Computed values

ωB97M-V//ωB97X-D3(BJ) run on gas-phase reaction TiI4 + H2O2 → Ti(OOH)I3 + HI (remark: this method missed its lab check on transition metals' reaction enthalpies) finished: enthalpy of reaction at 298 K = -24.5 kJ mol⁻¹, reaction Gibbs free energy (T = 100 °C, p = 1 bar) = -26.8 kJ mol⁻¹, reaction Gibbs free energy (T = 200 °C, p = 1 bar) = -27.9 kJ mol⁻¹, reaction Gibbs free energy (T = 300 °C, p = 1 bar) = -29.3 kJ mol⁻¹, reaction Gibbs free energy (T = 400 °C, p = 1 bar) = -30.9 kJ mol⁻¹
ωB97M-V/SMD//B3LYP-D4 run on aqueous etching reaction in which HF acts with ethanoic acid to split the Si–N bond of Si(NH2)3-NHSiH3 (a model cluster for Si3N4), reactants plus 3 explicit H2O, preformed etchant complex conc. 1 M, associative mechanism (remark: this method missed its lab check; probably overstates the barrier, as another protonated group would leave first; ωB97M-V's Si-N barriers are far below those from measured etch rates) finished: Gibbs energy of activation at 25 °C taken as the largest increase from the reactants or any preceding minimum = 29.9 kJ mol⁻¹, log10 of the Eyring rate constant per bond (s⁻¹) at 25 °C and 1 M preassociated etchant = 7.6
PBEsol + defect scattering theory run on nickel monoaluminide (Pm-3m), magnesium at the aluminum position (remark: not checked against measurements) finished: residual resistivity increase per at.% of defects, dilute limit = 0.765 μΩ cm per at.%
HSE06 ΔSCF on r2SCAN+rVV10 geometries run on OH/NH-terminated β-Si3N4(0001) with 6.0 OH nm⁻² and 6.0 NH nm⁻², Hf atom (in Cl3Hf; bonded to 3 Cl, and to O of the surface) of the adsorbed product of the step O-H* + HfCl4 → O-HfCl3* + HCl, at a coverage of 0.67/nm² (remark: not checked against measurements; the surface is metastable, as it has a lower form; the product may have lower forms; less sure, as electrons probably drifted into a level that the hole pulls down; less sure for a transition metal in a compound) finished: Hf 4f7/2 core-level shift with respect to Hf bound to 4 Cl atoms in gaseous HfCl4 = -0.85 eV
RPBE at r2SCAN's lattice run on A-type lanthanum(III) oxide, zirconium at the lanthanum position next to an oxygen interstitial, charge -1, C3 but nearly C3v symmetry, local vibrational mode: the 2nd highest of 2, mostly of atoms other than the defect's O (remark: its lab check passed, but had no case like this) finished: ν_harm = 602 cm-1
RPBE//rev-vdW-DF2 run on reaction MoCp(CO)2(NO)* → Mo(cyclo[CCHCHCHCH])(CO)2(NO)* + H* on Mo(110) precovered with 4.6 H per nm², surface cell area 1.75 nm² (remark: the barrier may be too high, as the path starts above the reactants' lowest state) finished: forward barrier Ea,fwd, referenced to the adsorbed reactant = 1.51 eV, ETS − E(gas-phase reactant) = -1.91 eV, transition-state energy relative to that on the clean surface, both referenced to the gas phase = -0.71 eV
harmonic transition-state theory on r2SCAN+rVV10//rev-vdW-DF2 run on the reaction Ni(dmap)2* → Ni(CH3N(CH3)CHCH(CH3)O)(dmap)* + H* on Ni/Si-terminated NiSi(111), dmap: 1-dimethylamino-2-propoxide (remark: the same calculation in rev-vdW-DF2 missed its lab check on barriers; the surface itself rearranges; DFT didn't follow the whole path) finished: decadic logarithm of the forward rate coefficient in s⁻¹ at 200 °C = -10.7, decadic logarithm of the forward rate coefficient in s⁻¹ at 300 °C = -6.6, decadic logarithm of the forward rate coefficient in s⁻¹ at 400 °C = -3.7, log10 of the reverse rate constant in s⁻¹ at 300 °C, per site at unit coverages = -23.1, log10 of the fraction of gas-phase collisions with the surface that lead to reaction at 300 °C = 0.0
rev-vdW-DF2//r2SCAN+rVV10 run on Ru(0001) (clean surface), inhibitor layer of ethanethiol (bound by EtSH → C2H5S* + ½ H2), 1.57 nm² supercell (remark: r2SCAN+rVV10 missed its lab check on layers' densities and losses) finished: reaction energy per additional molecule on increasing the coverage from 0 to 0.6 nm⁻² = -2.50 eV, reaction energy per additional molecule on increasing the coverage from 0.6 to 1.3 nm⁻² = -2.38 eV, reaction energy per additional molecule on increasing the coverage from 1.3 to 1.9 nm⁻² = -2.31 eV, reaction energy per additional molecule on increasing the coverage from 1.9 to 2.5 nm⁻² = -2.23 eV, reaction energy per additional molecule on increasing the coverage from 2.5 to 3.8 nm⁻² = -2.16 eV, reaction energy per additional molecule on increasing the coverage from 3.8 to 4.4 nm⁻² = -2.10 eV
HSE06 on r2SCAN geometries run on SnO2:Mo (P42/mnm, 6.25% of the Sn sublattice, [Mo] = 1.7×10²¹ cm⁻³), neutral dopants arranged periodically, fixed undoped r2SCAN cell, without spin-orbit interaction (remark: not checked against measurements) finished: computed mean energy of the lowest majority-spin impurity band in the gap (above the valence band edge) = 1.29 eV, computed bottom of the lowest majority-spin impurity band in the gap (above the valence band edge) = 1.20 eV, computed top of the lowest majority-spin impurity band in the gap (above the valence band edge) = 1.35 eV, occupancy of the lowest majority-spin impurity band in the band gap = 100 %, share on Mo of the lowest majority-spin impurity band in the gap = 75 %, share on Mo's neighbors of the lowest majority-spin impurity band in the gap = 9 %
HSE06 ΔSCF on r2SCAN+rVV10 geometries run on OH-terminated amorphous HfO2 (6.7 OH nm⁻²), C atom (in C5HF6O2; bonded to H and 2 C) of reacted hexafluoroacetylacetone (enol) (split into C5HF6O2 (on Hf) and H (on O)), at a coverage of 0.84/nm² (remark: its lab check passed, but had no case like this; one small patch, and a learned potential made the glass; other products may be lower) finished: C 1s binding energy (referenced to the vacuum level of the adsorbate-free surface, calibrated to one measured line) = 289.39 eV
DFT-PBEsol run on P21/c Hf0.5Zr0.5O2 with 12.5% of the cations replaced by Sc and 12.5% by Ta, relaxed lattice parameters and positions (zero stress), one Hf12Zr12Sc4Ta4O64 SQS, no configurational averaging finished: one third of the trace of the static dielectric tensor at fixed strain = 20.2, smallest principal static relative permittivity, strain-clamped = 16.4, intermediate principal component of the static permittivity tensor (clamped) = 21.0, ε_max^S (static, largest principal value) = 23.1
rev-vdW-DF2//r2SCAN+rVV10 run on amorphous SiO2 surface with an OH density of 4.1 nm⁻², MoCl5 adsorbed on a full inhibitor layer of (tert-butyl)(dimethylamino)dimethylsilane (bound by SiMe2(tBu)(NMe2) + H* → SiC6H15* + C2H7N; 2.1 per nm²), less one molecule per cell,, 1.45 nm² supercell (remark: not checked against measurements; one patch of a glass that a learned potential made; the slab has a lower form) finished: ΔE_ads for the molecularly adsorbed state (negative = stable) = -0.60 eV